Calculated properties

r2SCAN+rVV10 run on Cd2Cl7Tl3 (Pbam, orthorhombic) finished: E_hull = 41 meV atom⁻¹, cohesive energy of the solid = 2.89 eV/atom, theoretical density = 5.40 g/cc, formation energy per atom including spin-orbit coupling = -1.265 eV/atom
r2SCAN + SOC run on TlBaTeBr (R-3m) finished: valence-band spin splitting = 0.00 meV, valence-band linear Rashba/Dresselhaus spin-splitting coefficient = 0.00 eV Å, spin splitting Δ_CB = 0.00 meV, k-linear conduction-band spin-splitting coefficient = 0.00 eV Å